Computed values

LDA (VWN) run on Ta-Nb compound TaNb₃ (P2/m), at the lattice parameters of TaMo₃ finished: density of states within about 0.2 eV of the Fermi level = 1.333 states/eV per atom
GGA-PBEsol run on MoZn2 (R-3m) finished: density of states within about 0.2 eV of the Fermi level = 0.529 states/eV per atom, mean Fermi velocity = 5.228 10⁵ m/s, Drude plasma energy (mean over directions) = 5.439 eV, Drude plasma energy (in the basal plane) = 5.889 eV, Drude plasma energy (along c) = 4.402 eV, resistivity times mean free path, ρλ (mean over directions) = 9.638 10⁻¹⁶ Ω m²